Calculated properties

* InVBF6 [P1, triclinic]: r²SCAN+SOC magnetocrystalline anisotropy energy per unit volume 0.013 MJ/m³, magneto-crystalline anisotropy energy E_MCA 0.011 meV per magnetic atom